First-principles data

* Hf3ZrSe3Te5 (space group P3m1), at 3 GPa: r2SCAN mean density of states in a window of roughly ±0.4 eV centred on E_F 0.212 states/eV per atom